With transition-state theory on optB88-vdW//r²SCAN+rVV10 (no better than guessing on published processes), we obtain for the initial uptake of MoO2Cl2 with no inhibitor on clean Cu(111) compared with amorphous HfO2 with an OH density of 6.7 nm⁻² (P_prec = 10 Pa) (remark: r2SCAN+rVV10 missed its lab check on sticking probabilities; first steps on ideal surfaces, not a film's selectivity; one patch of a glass that a learned potential made; the limits are for a further step that takes 1 s or no time; this approach missed its lab check on selectivity) a lower bound on log10 of the ratio of uptake rates, Cu(111) to HfO2, at 250 °C of -5.7, a lower bound on log10 of the ratio of uptake rates, Cu(111) to HfO2, at 400 °C of -8.2, a lower bound on log10 of the ratio of uptake rates, Cu(111) to HfO2, at 550 °C of -9.6, an upper end of the range of log10(rate on Cu(111) / rate on HfO2) for uptake at 250 °C of 0.0, an upper end of the range of log10(rate on Cu(111) / rate on HfO2) for uptake at 400 °C of -0.1 and an upper end of the range of log10(rate on Cu(111) / rate on HfO2) for uptake at 550 °C of -0.3.